According to r2SCAN+rVV10, I-42d ZnGeAs2(110) on F-43m AlP(110) has a reversible work per unit area to separate the interface into two free surfaces of 1.92 J m-2, a smallest atom-to-atom distance between the two slabs of 2.32 Å and an interface dipole energy of 0.05 eV.

According to r2SCAN+rVV10, R3m MoS2(0001) on I-42m Cu2HgSiTe4(103) has a work per unit area to separate the interface into two free surfaces of 0.28 J m-2, a shortest nearest-neighbour distance across the interface of 2.28 Å and an interface dipole potential of -0.07 eV.

At the r2SCAN+rVV10 level, SnWO4 (010)/GaP (110) shows a work per unit area to separate the interface into two free surfaces of 0.41 J m-2, a shortest nearest-neighbour distance across the interface of 2.92 Å and an interface dipole potential of -0.62 eV.

According to r2SCAN+rVV10, Ni (111)/Hf (0001) has a work per unit area to separate the interface into two free surfaces of 5.21 J m-2, a shortest nearest-neighbour distance across the interface of 2.40 Å and a contact potential difference Φ(Ni) − Φ(Hf) of 0.45 eV.

At the r2SCAN+rVV10 level, InAs (110)/SrN6 (011) shows a work per unit area to separate the interface into two free surfaces of 0.57 J m-2, a shortest nearest-neighbour distance across the interface of 2.37 Å and an interface dipole potential of 0.30 eV.

At the r2SCAN+rVV10 level, Cd (0001) in contact with Pt2Si (101) shows a reversible work per unit area to separate the interface into two free surfaces of 1.89 J m-2, a W_adh (upper limit 2 × metal surface energy) of 0.92 J m-2, a contact angle θ of 0 degrees and an equilibrium interfacial distance d_0 of 2.22 Å.

At the r2SCAN+rVV10 level, Ti5Si4 (100)/InGaO3 (10-10) (remark: this method failed a lab check: work of separation) shows a work per unit area to separate the interface into two free surfaces of 2.59 J m-2.

At the r2SCAN+rVV10 level, Pmmn Cu3Sn(001) on P-4m2 AlGaAs2(001) [zincblende (100)] (remark: this method failed a lab check: work of separation) shows a work per unit area to separate the interface into two free surfaces of 1.16 J m-2.